VInI<sub>3</sub> (Pnma, #62) by r2SCAN+U+rVV10 -> volume 33.8 A^3/atom
VNb<sub>2</sub>Se<sub>6</sub>S<sub>3</sub> (P2<sub>1</sub>/m, #11) by r2SCAN+D4 -> volume 20.6 A^3/atom
TiAl<sub>2</sub>InO<sub>6</sub> (R-3, #148) by r2SCAN+U -> volume 11.9 A^3/atom
Sc<sub>2</sub>Ge<sub>5</sub> (R-3m, #166) by DFT (r2SCAN) -> volume 21.4 A^3/atom
VFeCs<sub>2</sub>S<sub>4</sub> (F222, #22) by r2SCAN+rVV10 -> volume 31.1 A^3/atom
SrFeSiO4 (P1) by r2SCAN+U -> volume 13.0 A^3/atom
P2O2Te (P1) by r2SCAN+rVV10 -> volume 19.1 A^3/atom
Co<sub>2</sub>NbAs<sub>3</sub> (P-6m2, #187), no spin by r2SCAN+rVV10 -> volume 14.8 A^3/atom
Ni<sub>2</sub>FeRe (P-1, #2) by DFT (r2SCAN) -> volume 12.0 A^3/atom
BiMg<sub>3</sub>As<sub>2</sub>P (P3m1, #156) by r2SCAN+rVV10 -> volume 22.4 A^3/atom
RhFe<sub>2</sub>Ta (P4/mmm, #123) by DFT (r2SCAN) -> volume 13.7 A^3/atom
Mn<sub>7</sub>Ti<sub>10</sub>C<sub>2</sub> (I4/mmm, #139) by DFT (r2SCAN) -> volume 13.4 A^3/atom